According to PBEsol on HSE06 geometries, Si_Hf-Mg_Hf in ordered Hf0.5Zr0.5O2 (space group Pc, no. 7) (polar orthorhombic phase, Hf and Zr in alternate (001) planes, charge -1, spin 1/2, about C1 symmetry, nucleus: Zr with 7 O at 2.10 to 2.22 Å, 2.15 Å from the atom with the most spin) (remark: this charge is never the stable one; the isotropic part lacks core polarization) has an axial ⁹¹Zr hyperfine coupling b (A∥ = a + 2b) of -0.43 MHz.

At the PBEsol on HSE06 geometries level, C on O's site next to N on O's site in monoclinic ZrO2 (space group P21/c) (charge 0, spin 1/2, on the O site with 4 Zr at a mean 2.21 Å and the O site with 3 Zr at a mean 2.09 Å, about C1 symmetry, nucleus: Zr with 6 O at 2.07 to 2.31 Å and 1 C at 2.41 Å, 3.69 Å from the atom with the most spin) (remark: this charge is never the stable one; the isotropic part lacks core polarization) shows an axial ⁹¹Zr hyperfine coupling b (A∥ = a + 2b) of -6.28 MHz.